Calculated properties

[rev-vdW-DF2] interstitial silicon just below the rhodium (110) surface, Si in its lowest-energy position at 2.15–4.3 Å depth, 1.6 atoms nm⁻² (remark: metastable, as a structure with a displaced host atom lies over 1 eV lower): height of Si relative to the top atomic plane of the clean surface = -3.76 angstrom, distance between Si and the closest Rh atom = 2.19 angstrom, AIM atomic charge q_Si = 1.77 e